DFT results

polar orthorhombic (Pca21) Hf0.5Zr0.5O2 with Y on 12.5% of the cation sites, Ti on 6.25% of the cation sites and compensating vacancies on 3.12% of the O sites, stress-free, one quasi-random Hf13Zr13Y4Ti2O62 cell, single domain, axis 1 the long one and 3 along the polarization as counted from fluorite
functional: r²SCAN
remark: not checked against measurements
piezoelectric stress constant e33: -0.58 C/m2
piezoelectric stress constant e31: -0.76 C/m2
piezoelectric stress constant e32: -0.65 C/m2
piezoelectric stress constant e15: -0.02 C/m2
piezoelectric stress constant e24: 0.75 C/m2

wurtzite AlN with 33.3% In on the cation sublattice, (0001) film at -2% biaxial strain, one quasi-random Al32In16N48 cell, single domain
functional: r²SCAN
remark: not checked against measurements
piezoelectric stress constant e33: 0.95 C/m2
piezoelectric stress constant e31: -0.70 C/m2
piezoelectric stress constant e15: -0.50 C/m2
thin-film piezoelectric stress constant e31,f (clamped): -0.97 C/m2

wurtzite GaN with 8.33% Yb on the cation sublattice, stress-free, one quasi-random Ga44Yb4N48 cell, single domain
functional: HSE
remark: not checked against measurements
piezoelectric stress constant e33: 1.05 C/m2
piezoelectric stress constant e31: -0.47 C/m2
piezoelectric stress constant e15: -0.29 C/m2
thin-film piezoelectric stress constant e31,f (clamped): -0.81 C/m2

wurtzite-type GaN substituted with magnesium on 6.25% of the cation sites and compensating nitrogen vacancies on 2.08% of the nitrogen sites, stress-free, one quasi-random Ga45Mg3N47 cell, single domain
functional: HSE
remark: not checked against measurements
piezoelectric stress constant e33: 0.84 C/m2
piezoelectric stress constant e31: -0.45 C/m2
piezoelectric stress constant e15: -0.30 C/m2
thin-film piezoelectric stress constant e31,f (clamped): -0.66 C/m2

wurtzite AlN with 33.3% Y on the cation sublattice, (0001) film at -2% biaxial strain, one quasi-random Al32Y16N48 cell, single domain
functional: r2SCAN+rVV10
remark: not checked against measurements
piezoelectric stress constant e33: 1.65 C/m2
piezoelectric stress constant e31: -0.92 C/m2
piezoelectric stress constant e15: -0.65 C/m2
thin-film piezoelectric stress constant e31,f (clamped): -1.77 C/m2

Gd/Nb co-substituted Pca2₁ HfO2 (Gd on 3.12% of cation sites, Nb on 3.12% of cation sites), stress-free, one quasi-random Hf30GdNbO64 cell, single domain, axis 1 the long one and 3 along the polarization as counted from fluorite
functional: GGA-PBEsol
remark: not checked against measurements
piezoelectric stress constant e33: -1.38 C/m2
piezoelectric stress constant e31: -1.67 C/m2
piezoelectric stress constant e32: -1.45 C/m2
piezoelectric stress constant e15: -0.24 C/m2
piezoelectric stress constant e24: 0.72 C/m2

polar Pca2₁ phase of ZrO2 with 6.25 cat.% Ba and compensating vacancies on 3.12% of O sites, (111) film at +2% biaxial strain, one quasi-random Zr30Ba2O62 cell, single domain, axis 1 the long one and 3 along the polarization as counted from fluorite
functional: r2SCAN+rVV10
remark: not checked against measurements; the polar phase is strongly distorted
piezoelectric stress constant e33: -2.65 C/m2
piezoelectric stress constant e31: -2.09 C/m2
piezoelectric stress constant e32: -3.32 C/m2
piezoelectric stress constant e15: -0.41 C/m2
piezoelectric stress constant e24: 0.52 C/m2

wurtzite AlN with 33.3% Ga on the cation sublattice, stress-free, one quasi-random Al32Ga16N48 cell, single domain
functional: GGA-PBEsol
remark: not checked against measurements
piezoelectric stress constant e33: 1.23 C/m2
piezoelectric stress constant e31: -0.56 C/m2
piezoelectric stress constant e15: -0.35 C/m2
thin-film piezoelectric stress constant e31,f (clamped): -0.89 C/m2

wurtzite Zn0.67Mg0.33O with 4.17% Ca on the cation sublattice, stress-free, one quasi-random Zn30Mg16Ca2O48 cell, single domain
functional: GGA-PBEsol
remark: not checked against measurements
piezoelectric stress constant e33: 1.47 C/m2
piezoelectric stress constant e31: -0.63 C/m2
piezoelectric stress constant e15: -0.45 C/m2
thin-film piezoelectric stress constant e31,f (clamped): -1.50 C/m2

polar orthorhombic (Pca21) ZrO2 with Al on 6.25% of the cation sites, Sc on 6.25% of the cation sites and compensating vacancies on 3.12% of the O sites, stress-free, one quasi-random Zr28Al2Sc2O62 cell, single domain, axis 1 the long one and 3 along the polarization as counted from fluorite
functional: HSE
remark: not checked against measurements; the polar phase is strongly distorted; a more distorted form of the stress-free polar phase is lower
piezoelectric stress constant e33: -1.83 C/m2
piezoelectric stress constant e31: -1.05 C/m2
piezoelectric stress constant e32: -1.51 C/m2
piezoelectric stress constant e15: -0.07 C/m2
piezoelectric stress constant e24: 0.78 C/m2

polar orthorhombic (Pca21) ZrO2 with Mg on 3.12% of the cation sites and Nb on 6.25% of the cation sites, stress-free, one quasi-random Zr29Nb2MgO64 cell, single domain, axis 1 the long one and 3 along the polarization as counted from fluorite
functional: HSE
remark: not checked against measurements
piezoelectric stress constant e33: -1.51 C/m2
piezoelectric stress constant e31: -2.46 C/m2
piezoelectric stress constant e32: -1.94 C/m2
piezoelectric stress constant e15: -0.39 C/m2
piezoelectric stress constant e24: 0.68 C/m2

wz-AlN:In,Gd with 4.17% In and 4.17% Gd as percentages of all cation sites, stress-free, one quasi-random Al44In2Gd2N48 cell, single domain
functional: HSE
remark: not checked against measurements
piezoelectric stress constant e33: 1.53 C/m2
piezoelectric stress constant e31: -0.61 C/m2
piezoelectric stress constant e15: -0.34 C/m2
thin-film piezoelectric stress constant e31,f (clamped): -1.10 C/m2

wurtzite AlN with 8.33% B on the cation sublattice, (0001) film at +2% biaxial strain, one quasi-random Al44B4N48 cell, single domain
functional: r2SCAN+rVV10
remark: not checked against measurements
piezoelectric stress constant e33: 1.88 C/m2
piezoelectric stress constant e31: -0.43 C/m2
piezoelectric stress constant e15: -0.06 C/m2
thin-film piezoelectric stress constant e31,f (clamped): -1.04 C/m2

orthorhombic (oIII, Pca2_1) ZrO2 with 1.56% of its oxygen sites left vacant without charge compensation, (001) film at 0% biaxial strain, Zr32O63 cell, single domain, axis 1 the long one and 3 along the polarization as counted from fluorite
functional: r2SCAN+rVV10
remark: not checked against measurements
piezoelectric stress constant e33: -1.85 C/m2
piezoelectric stress constant e31: -1.58 C/m2
piezoelectric stress constant e32: -1.89 C/m2
piezoelectric stress constant e15: -0.24 C/m2
piezoelectric stress constant e24: 0.72 C/m2

wurtzite AlN with 8.33% In on the cation sublattice, (0001) film at +3% biaxial strain, one quasi-random Al44In4N48 cell, single domain
functional: GGA-PBEsol
remark: not checked against measurements
piezoelectric stress constant e33: 2.13 C/m2
piezoelectric stress constant e31: -0.47 C/m2
piezoelectric stress constant e15: -0.17 C/m2
thin-film piezoelectric stress constant e31,f (clamped): -1.30 C/m2

wurtzite Al0.67Sc0.33N with 16.7% La on the cation sublattice, (0001) film at -1% biaxial strain, one quasi-random Al24Sc16La8N48 cell, single domain
functional: r2SCAN+rVV10
remark: not checked against measurements
piezoelectric stress constant e33: 1.89 C/m2
piezoelectric stress constant e31: -0.77 C/m2
piezoelectric stress constant e15: -0.60 C/m2
thin-film piezoelectric stress constant e31,f (clamped): -1.82 C/m2